First-principles data

[TASK] substitutional N_Si near the interface of SiO₂ with an Si(001) substrate, 1.5 Å into Si from interface 2, site bonded to 2 O and 2 Si (remark: one site in one model; one charge is only metastable; a nearby site is lower; a lower state of another sort isn't counted; includes a wider rearrangement of the stack; its rebonding leaves an atom further out short of a bond; the same calculation in HSE06 missed its lab check): (-1/-2) charge transition level above the Si VBM = 3.69 eV, (-1/-3) charge transition level above the Si VBM = 2.55 eV
[TASK] silicon monovacancy near the interface of HfSiO₄ with the (001) face of silicon, 0.4 Å into the Si from interface 1, the upper (001) face of Si against HfSiO4, at a site bonded to 2 O + 2 Si (remark: one site in one model; a metastable level in HSE06; includes a wider rearrangement of the stack; not converged with the cell's size; the same calculation in HSE06 missed its lab check): (-1/-2) charge transition level above the Si VBM = 0.72 eV
[HISS] silicon monovacancy near the interface of HfO₂ with the (001) face of silicon, 0.3 Å into the Si from interface 2, the lower (001) face of Si against HfO2, at a site bonded to 2 O + 2 Si (remark: one site in one model; one charge is only metastable; the defect moves or rebonds away from this site; includes a wider rearrangement of the stack; the same calculation in HSE06 missed its lab check): (+2/+1) charge transition level above the Si VBM = 1.45 eV, (+1/0) charge transition level above the Si VBM = -0.85 eV